DFT results

* K2AgMnBr6 in P21/c: r2SCAN+U+rVV10 plasma frequency 1.47 eV, rms Fermi velocity 3.66 ×10⁵ m/s, resistivity times mean free path 89.2 ×10⁻¹⁶ Ω m², lowest plasma frequency 1.28 eV, highest plasma frequency 1.74 eV, resistivity times mean free path along best axis 68.3 ×10⁻¹⁶ Ω m²
* tetragonal Fe4Pd5Au in P4/mmm: r²SCAN plasma frequency 6.42 eV, rms Fermi velocity 5.88 ×10⁵ m/s, resistivity times mean free path 8.87 ×10⁻¹⁶ Ω m², lowest plasma frequency 6.05 eV, highest plasma frequency 6.59 eV, resistivity times mean free path along best axis 7.38 ×10⁻¹⁶ Ω m²
* orthorhombic Fe5Co6Ga in Immm: r²SCAN plasma frequency 5.82 eV, rms Fermi velocity 9.10 ×10⁵ m/s, resistivity times mean free path 14.3 ×10⁻¹⁶ Ω m², lowest plasma frequency 5.70 eV, highest plasma frequency 5.92 eV, resistivity times mean free path along best axis 13.6 ×10⁻¹⁶ Ω m²
* hexagonal LaAuSn in P63/mmc: r²SCAN plasma frequency 1.65 eV, rms Fermi velocity 3.67 ×10⁵ m/s, resistivity times mean free path 87.5 ×10⁻¹⁶ Ω m², lowest plasma frequency 0.86 eV, highest plasma frequency 1.93 eV, resistivity times mean free path along best axis 67.0 ×10⁻¹⁶ Ω m²
* monoclinic Cs3PaPu2Te6 in C2/m: r2SCAN+rVV10 plasma frequency 0.26 eV, rms Fermi velocity 0.28 ×10⁵ m/s, resistivity times mean free path 230 ×10⁻¹⁶ Ω m², lowest plasma frequency 0.08 eV, highest plasma frequency 0.35 eV, resistivity times mean free path along best axis 143 ×10⁻¹⁶ Ω m²
* Y2Mn5Co12 in R-3m: r²SCAN plasma frequency 2.91 eV, rms Fermi velocity 3.26 ×10⁵ m/s, resistivity times mean free path 24.5 ×10⁻¹⁶ Ω m², lowest plasma frequency 2.79 eV, highest plasma frequency 3.15 eV, resistivity times mean free path along best axis 21.4 ×10⁻¹⁶ Ω m²
* tetragonal Y5IrZn4 in P4/mmm: r²SCAN plasma frequency 4.04 eV, rms Fermi velocity 4.35 ×10⁵ m/s, resistivity times mean free path 14.0 ×10⁻¹⁶ Ω m², lowest plasma frequency 3.16 eV, highest plasma frequency 4.42 eV, resistivity times mean free path along best axis 12.3 ×10⁻¹⁶ Ω m²
* tetragonal BaAgZnSb2 in I-4m2: r2SCAN+rVV10 plasma frequency 3.69 eV, rms Fermi velocity 6.37 ×10⁵ m/s, resistivity times mean free path 24.7 ×10⁻¹⁶ Ω m², lowest plasma frequency 3.11 eV, highest plasma frequency 4.64 eV, resistivity times mean free path along best axis 17.7 ×10⁻¹⁶ Ω m²
* orthorhombic Y5Ag2Ga2 in Cmce: r²SCAN plasma frequency 2.11 eV, rms Fermi velocity 2.44 ×10⁵ m/s, resistivity times mean free path 30.6 ×10⁻¹⁶ Ω m², lowest plasma frequency 1.63 eV, highest plasma frequency 2.40 eV, resistivity times mean free path along best axis 24.2 ×10⁻¹⁶ Ω m²
* cubic YMgAgAu in F-43m: r²SCAN plasma frequency 5.85 eV, rms Fermi velocity 7.06 ×10⁵ m/s, resistivity times mean free path 10.6 ×10⁻¹⁶ Ω m²
* tetragonal YScPd2 in P4/mmm: r²SCAN plasma frequency 6.02 eV, rms Fermi velocity 6.77 ×10⁵ m/s, resistivity times mean free path 9.45 ×10⁻¹⁶ Ω m², lowest plasma frequency 5.99 eV, highest plasma frequency 6.09 eV, resistivity times mean free path along best axis 9.36 ×10⁻¹⁶ Ω m²
* tetragonal HfZnGe in I4/mmm: r²SCAN plasma frequency 4.49 eV, rms Fermi velocity 6.20 ×10⁵ m/s, resistivity times mean free path 16.4 ×10⁻¹⁶ Ω m², lowest plasma frequency 3.22 eV, highest plasma frequency 5.01 eV, resistivity times mean free path along best axis 13.6 ×10⁻¹⁶ Ω m²
* MoRh6In in P4/mmm: r²SCAN plasma frequency 4.60 eV, rms Fermi velocity 4.22 ×10⁵ m/s, resistivity times mean free path 10.6 ×10⁻¹⁶ Ω m², lowest plasma frequency 3.62 eV, highest plasma frequency 5.02 eV, resistivity times mean free path along best axis 8.82 ×10⁻¹⁶ Ω m²
* orthorhombic NiSn4 in Ccce: r²SCAN plasma frequency 5.03 eV, rms Fermi velocity 6.97 ×10⁵ m/s, resistivity times mean free path 14.9 ×10⁻¹⁶ Ω m², lowest plasma frequency 4.94 eV, highest plasma frequency 5.10 eV, resistivity times mean free path along best axis 14.7 ×10⁻¹⁶ Ω m²
* tetragonal Sc5Mg2Rh2Ga in P4/mbm: r²SCAN plasma frequency 2.81 eV, rms Fermi velocity 2.75 ×10⁵ m/s, resistivity times mean free path 19.7 ×10⁻¹⁶ Ω m², lowest plasma frequency 2.47 eV, highest plasma frequency 3.38 eV, resistivity times mean free path along best axis 16.6 ×10⁻¹⁶ Ω m²
* orthorhombic LaYC in Pmmn: r2SCAN+rVV10 plasma frequency 2.67 eV, rms Fermi velocity 3.08 ×10⁵ m/s, resistivity times mean free path 22.2 ×10⁻¹⁶ Ω m², lowest plasma frequency 1.84 eV, highest plasma frequency 3.28 eV, resistivity times mean free path along best axis 14.8 ×10⁻¹⁶ Ω m²
* SrNiPdAs2 in I-4m2: r²SCAN plasma frequency 4.64 eV, rms Fermi velocity 5.87 ×10⁵ m/s, resistivity times mean free path 13.7 ×10⁻¹⁶ Ω m², lowest plasma frequency 4.18 eV, highest plasma frequency 5.45 eV, resistivity times mean free path along best axis 10.6 ×10⁻¹⁶ Ω m²
* hexagonal YRh3Sn2 in P6/mmm: r²SCAN plasma frequency 4.57 eV, rms Fermi velocity 6.89 ×10⁵ m/s, resistivity times mean free path 18.5 ×10⁻¹⁶ Ω m², lowest plasma frequency 2.24 eV, highest plasma frequency 7.25 eV, resistivity times mean free path along best axis 7.77 ×10⁻¹⁶ Ω m²
* cubic ZrMn3Rh4 in Im-3m: r²SCAN plasma frequency 4.24 eV, rms Fermi velocity 4.77 ×10⁵ m/s, resistivity times mean free path 15.2 ×10⁻¹⁶ Ω m², spin polarisation of current 2 %
* hexagonal GdRhIn in P-62m: r²SCAN plasma frequency 2.57 eV, rms Fermi velocity 3.03 ×10⁵ m/s, resistivity times mean free path 25.3 ×10⁻¹⁶ Ω m², lowest plasma frequency 2.06 eV, highest plasma frequency 3.37 eV, resistivity times mean free path along best axis 16.4 ×10⁻¹⁶ Ω m²
* NbCo4Au in F-43m: r²SCAN plasma frequency 3.04 eV, rms Fermi velocity 2.19 ×10⁵ m/s, resistivity times mean free path 12.9 ×10⁻¹⁶ Ω m², spin polarisation of current -14 %
* orthorhombic Sr2NiPdAl4 in Amm2: r²SCAN plasma frequency 3.93 eV, rms Fermi velocity 5.40 ×10⁵ m/s, resistivity times mean free path 18.6 ×10⁻¹⁶ Ω m², lowest plasma frequency 3.30 eV, highest plasma frequency 4.37 eV, resistivity times mean free path along best axis 15.9 ×10⁻¹⁶ Ω m²
* orthorhombic YSc5Cu6 in Immm: r²SCAN plasma frequency 4.51 eV, rms Fermi velocity 4.75 ×10⁵ m/s, resistivity times mean free path 11.9 ×10⁻¹⁶ Ω m², lowest plasma frequency 4.42 eV, highest plasma frequency 4.57 eV, resistivity times mean free path along best axis 11.4 ×10⁻¹⁶ Ω m²
* tetragonal LaNi4P3 in P4/mmm: r²SCAN plasma frequency 4.33 eV, rms Fermi velocity 3.67 ×10⁵ m/s, resistivity times mean free path 10.2 ×10⁻¹⁶ Ω m², lowest plasma frequency 3.39 eV, highest plasma frequency 4.73 eV, resistivity times mean free path along best axis 8.64 ×10⁻¹⁶ Ω m²